Computed values

gaseous Ru(allyl)Br(CO)2⁺, doublet, cation of: (allyl)bromodicarbonylruthenium by ωB97X-D3(BJ) → shortest centre–ligand Ru–C bond distance 1.835 Å, largest Ru–C separation between centre and ligand 2.224 Å, Ru–Br interatomic distance 2.340 Å, smallest angle between Ru–Br and Ru–C bonds at the same Ru atom 95 deg, max. bond angle Br-Ru-C 105 deg, Br-Ru-allyl angle 133 degrees
subsurface P interstitial in IrAl(110) (Al/Ir termination), 2.0 P atoms/nm², most stable site 2.15 to 4.3 Å deep by rev-vdW-DF2 (remark: a whole plane shifted sideways, so it may depend on the slab's size; metastable, as a structure with a displaced host atom lies lower) → vibrational wavenumber of P in the frozen host (lowest of its three modes) 319 cm-1, P vibrational frequency (second highest of three modes, frozen lattice) 351 cm-1, highest of the three vibrational frequencies of P (host atoms fixed) 489 cm-1
non-crystalline In–Ga–Zn oxide with [In]:[Ga]:[Zn] = 1:1:2, O atom (bonded to 3 In and 1 Zn; 2.97 Å from the defect) at an O vacancy holding one H (charge -1; as H on metal; the missing O was bonded to 2 In and 2 Zn; nearest metals In at 1.7 Å, Zn at 1.9 Å, Zn at 2.0 Å, Zn at 2.6 Å and Zn at 3.3 Å) by HSE06 on r2SCAN geometries (remark: such values missed their lab check; a learned potential made the glass; it may ionize in a larger cell; metals trap two of the electrons, and in HSE06 such forms are almost never as stable as charge +1; includes a lasting rearrangement of the glass) → ¹⁷O quadrupole coupling C_Q (eQV_zz/h) -2.20 MHz
the gas-phase reaction Al(OiPr)3 + H2S → Al(OiPr)2(SH) + iPrOH by ωB97M(2)//PBE0-D3(BJ) (remark: not checked against measurements) → reaction enthalpy at 298 K 26.1 kJ/mol
Ta [Im$\bar{3}$m], O interstitial at the 1/2⟨111⟩ screw dislocation, Burgers vector 1/2⟨111⟩, line along ⟨111⟩, one defect per 8.5 Å of line by r2SCAN on PBEsol geometries (remark: this method missed its lab check; may be wrong, to judge by measurements) → defect–dislocation binding energy, positive for attraction 0.27 eV
amorphous indium-zinc oxide (1:3 In:Zn), O atom (neighbours Zn at 1.99 Å (which has 3 O), Zn at 2.02 Å (4 O), In at 2.13 Å (6 O), In at 2.30 Å (6 O)), defect-free, quenched sample 4, 1 eV broadening, energy scale calibrated to ZnO's measured peak by LAK with a full core hole on r2SCAN geometries (remark: not checked against measurements; a learned potential made the glass) → oxygen K-edge photoabsorption cross section at peak 1 of 2 1.15 Mb, σ$_{abs}$ at O K-edge peak 2 of 2 0.74 Mb
Hf$_{0.5}$Zr$_{0.5}$O$_{2}$:(Sc,Ta) in the polar Pca2₁ phase, on 6.25% and 6.25% of cation sites respectively, stress-free, one quasi-random Hf14Zr14Sc2Ta2O64 cell, single domain, axis 1 the long one and 3 along the polarization as counted from fluorite by LDA (remark: not checked against measurements) → piezoelectric constant e$_{33}$ -1.58 C m⁻², piezoelectric constant e$_{31}$ -1.34 C m⁻², piezoelectric constant e$_{32}$ -1.51 C m⁻², piezoelectric constant e$_{15}$ -0.20 C m⁻², piezoelectric constant e$_{24}$ 0.74 C m⁻²
bare (100) face of TiN, reaction Ru(tmm)(CO)3 → Ru(tmm)(CO)2* + CO* (Ru(tmm)(CO)3 = tricarbonyl(trimethylenemethane)ruthenium) at a full inhibitor layer of 3-hexyne (bound by hexyne → C6H9* + ½ H2; 2.8 per nm²), 1.78 nm² cell by optB88-vdW//r2SCAN+rVV10 (remark: not checked against measurements; from a constrained structure, not a true saddle) → transition-state level, with the zero of energy at the separated reactants 1.09 eV, E$_{TS}$(inhibited) − E$_{TS}$(uninhibited), each at its best site 1.66 eV
a single Cu adatom on two layers of pseudomorphic Re on Ru(0001) by transition-state theory on RPBE with r2SCAN+rVV10's prefactor (remark: not checked against measurements; the added element's arrangement is assumed) → site-to-site jump frequency per path along the easiest direction at 25 °C 1.3e+10 s⁻¹, site-to-site jump frequency per path along the easiest direction at 100 °C 3.6e+10 s⁻¹
quartz (SiO$_{2}$) [P3$_{2}$21], Au substitutional on Si (AuSi), charge -2, spin 1/2, about C1 symmetry by DD-PBE0 on HSE06 geometries → sum of Au atomic spin populations 0.66 electrons, sum of O atomic spin populations 0.33 electrons, sum of Si atomic spin populations 0.01 electrons
one excess Tl atom in hydrogenated a-SiCN at 39 at.% H, mean over cells' lowest sites by DD-PBE0 on r2SCAN geometries (remark: not checked against measurements; the glass is a bond-switching model) → (0/1+) level relative to the valence band maximum 3.50 eV
B$_{4}$C [Cm], Cl interstitial defect (Cl$_\text{i}$) by r2SCAN (remark: the spin is unsure; a lower state may be missing; this charge state isn't settled) → local magnetic moment on the Cl atom in charge state -2, within its PAW sphere 0.06 μB
isolated neutral Be–Sb atom pair, lowest electronic state found, spin-unrestricted by scalar-relativistic r2SCAN → S² expectation value at an internuclear distance of 0.4 Å 0.75, S² expectation value at an internuclear distance of 0.45 Å 0.75, S² expectation value at an internuclear distance of 0.5 Å 0.75, S² expectation value at an internuclear distance of 0.6 Å 0.76, S² expectation value at an internuclear distance of 0.7 Å 0.76, S² expectation value at an internuclear distance of 0.8 Å 0.76
gas-phase dissociative ionization e⁻ + NiF(dmamp) → Ni(dmamp)⁺ + F + 2 e⁻, dmamp: 1-dimethylamino-2-methyl-2-propoxo by PBE0-D3(BJ)//ωB97X-D3(BJ) (remark: not checked against measurements) → thermochemical threshold E$_{th}$(0 K) 11.48 eV
GaAs [F$\bar{4}$3m], Ga-site Be in the core of the 90° Ga-core Shockley partial, Burgers vector 1/6⟨112⟩, line along ⟨110⟩, glide plane (111), core structure: glide set, with the double-period reconstruction, one defect per 16.0 Å of line by HSE06 on r2SCAN geometries (remark: the same calculation in r2SCAN missed its lab check in Si; includes the potential of a charged line, which depends on the cell) → segregation energy to the dislocation with E$_{F}$ at VBM + 0.45 eV, sign chosen so that positive means attraction 0.63 eV, segregation energy to the dislocation with E$_{F}$ at VBM + 1.19 eV, sign chosen so that positive means attraction -0.23 eV
3-layer stack of GaS in AbbA CaaC AccA stacking, sites lettered from the bottom, anions in capitals by r2SCAN+rVV10 → Δz between the facing atomic planes of layers 1 and 2 (bottom layer = 1) 3.184 Å, Δz between the facing atomic planes of layers 2 and 3 (bottom layer = 1) 3.208 Å
adsorbed Al(CH$_{3}$)F on Al-terminated RuAl(100) by rev-vdW-DF2 → net adsorbate charge (Bader partitioning of the electron density) 0.28 e, Δφ on adsorption at 1.07 nm² per adsorbate 0.14 eV, upper end of the adsorbate's harmonic vibrational spectrum 3007 cm-1
ZnO (P63mc) with Zr on 2.08% of the Zn sites (8.8×10²⁰ cm⁻³), periodic array of neutral dopants, at the undoped r2SCAN lattice, no spin-orbit coupling by LAK on r2SCAN geometries (remark: the same calculation in HSE06 missed its lab check) → absorption-edge blueshift of the pristine host in the rigid-band approximation (RBA) at equivalent electron doping 1.615 eV, optical mass m$_{opt}$ of the unperturbed host bands filled to the same electron concentration 0.520 m_0, ħω_p (unscreened, undoped host in the RBA, equal electron density) 2.16 eV
BaPtSn3 [I4mm], r2SCAN structure by PBEsol → product of bulk resistivity and electron mean free path for current along a, with constant mean free path 19.2 ×10⁻¹⁶ Ω m², (ρ₀λ)_c, constant mean free path 26.2 ×10⁻¹⁶ Ω m², product of bulk resistivity and electron mean free path ρ$_{0λ}$ (constant λ, conductivity averaged over directions) 21.1 ×10⁻¹⁶ Ω m²
adsorbed Pd atom (Pd_ad) on free-standing monolayer 1T-HfS$_{2}$ by HSE06 → ground-state charge for electron chemical potential at midgap 0.00 e, stable charge state, max. 1 e, lowest thermodynamically stable charge state 0.00 e
4H-SiC, Au substitutional on Si (AuSi), on the hexagonal site of Si, net spin 3 μB at charge 0 and 2 μB at charge -1 by HISS (remark: such barriers missed their lab check, and real ones can be far lower) → Marcus barrier for conduction-band electron capture by the 0 charge state 2.12 eV, classical hole trapping barrier from configuration-coordinate potential energy curves, defect charge -1 before capture 2.32 eV, E$_{b}$ (Marcus), hole capture, q = -1 2.10 eV
gas-phase dissociative ionization e⁻ + GaMe2(OCH2CF3) → GaMe(OCH2CF3) + CH3⁺ + 2 e⁻ by B2GP-PLYP-D3(BJ)//ωB97X-D3(BJ) (remark: not checked against measurements) → thermochemical threshold E$_{th}$(0 K) 12.95 eV
Si$_{40}$O$_{40}$N$_{18}$C$_{10}$H$_{14}$ model of amorphous SiOCN with 11 at.% hydrogen, one HF molecule, at one cell's lowest site, centred 2.15 Å from the nearest atom of the undisturbed glass, closest contact H to O 1.58 Å by rev-vdW-DF2 on r2SCAN+rVV10 geometries (remark: not checked against measurements; the glass is a bond-switching model; for the intact gas, which may also react with the glass) → incorporation energy relative to the isolated gas species (negative if bound) -0.59 eV
HBr-mediated In–Sb bond scission in the InSb model cluster InCl$_{2}$(H$_{2}$O)-SbH$_{2}$ in water, 3 further explicit waters, etchant at 1 mol/L, its parts already together, a path on which the metal first binds the new group by LC-ωPBE-D3(BJ)/SMD//B3LYP-D4 (remark: this method missed its lab check; includes the metal's uptake of water; the metal may hold too few waters) → ΔG of the product complex vs. separated reactants (25 °C) -3.8 kJ/mol
orthorhombic antipolar HfO$_{2}$ (space group No. 61, Pbca) containing cerium on 6.25% of its cation sites, clamped to the polar phase's (111) plane at -2% biaxial strain, in its own lowest orientation, one quasi-random Hf30Ce2O64 cell by LDA (remark: not checked against measurements) → relative energy (polar Pca2_1 film = 0) -14.5 meV per formula unit
C-substituted InP (F-43m, P-site dopant fraction 6.25%, dopant concentration 1.2×10²¹ cm⁻³), periodic array of neutral dopants, at the undoped r2SCAN+rVV10 lattice, no spin-orbit coupling by HSE06 on r2SCAN geometries (remark: not checked against measurements) → E$_{V}$ − E$_{F}$ (undoped host with the same number of holes in jellium) 0.289 eV
amorphous InGaZnO4 of low density (5.24 g/cm³), Zn atom (bonded to 4 O at 1.92 to 2.09 Å), defect-free, quenched sample 1 by LAK on r2SCAN geometries (remark: such values missed their lab check; a learned potential made the glass) → ⁶⁷Zn NMR quadrupolar coupling parameter C_Q 31.1 MHz
GaAs (F-43m) at a substitutional S doping level of 8.1×10²⁰ cm⁻³ (As-site dopant fraction x = 3.7%), periodic array of neutral dopants, at the undoped r2SCAN lattice, no spin-orbit coupling by r2SCAN (remark: not checked against measurements) → doping-induced shift of the lowest level of the split conduction band edge -0.217 eV, CB-edge spectral weight in the lowest split level 79 %, shift of the second-lowest split CBM level upon doping 0.311 eV, CB-edge spectral weight in the 2nd-lowest split level 20 %
NH$_{2}$* dissociation to NH* + H* over the hexagonal MoSi$_{2}$(10$\bar{1}$1) surface with Si termination by harmonic transition-state theory on RPBE//rev-vdW-DF2 → log10 k$_{fwd}$ (s⁻¹) at 200 °C 0.1, log10 k$_{fwd}$ (s⁻¹) at 300 °C 2.4, log10 k$_{fwd}$ (s⁻¹) at 400 °C 4.1, log₁₀(k_−1/s⁻¹), reverse step, per site with θ = 1 for each reacting adsorbate, T = 300 °C 3.4
hydroxylated ($\bar{1}$11) surface of monoclinic ZrO$_{2}$, with 4.5 bridging OH groups per nm², reaction butanal → butanal* (bound by its C and its O), 1.33 nm² cell by rev-vdW-DF2//r2SCAN+rVV10 (remark: not checked against measurements) → E(adsorbed products) − E(separated reactants) -1.00 eV
reaction in water in which HO$_{2}$⁻ oxidizes the Ge–Si bond of Ge(OSiH$_{3}$)$_{3}$-SiH$_{3}$ (a molecular model of SiGe underneath its native oxide), 3 further explicit waters, etchant at 1 mol/L, an alternative to the lowest path found, multistep oxidation by LC-ωPBE-D3(BJ)/SMD//B3LYP-D4 (remark: this method missed its lab check; rough, as a constrained structure stands in for a saddle; the vibrations don't confirm a saddle; ωB97M-V's barriers for Ge and SiGe are far above those from measured etch rates) → Gibbs free energy of activation ΔG‡ at 25 °C for the greatest climb from the reactants or any previously reached minimum 92.0 kJ/mol
reaction SiCH3* → CH3* + Si* on Si-terminated CoSi2(111) precovered with 16.1 Si per nm², 1.12 nm² cell by RPBE//rev-vdW-DF2 → E$_{a}$ from the adsorbed reactant 2.08 eV, reverse barrier height, E$_{b}$,rev, from products at infinite separation on the surface 2.23 eV, transition-state energy relative to that on the clean surface, both referenced to the gas phase 1.13 eV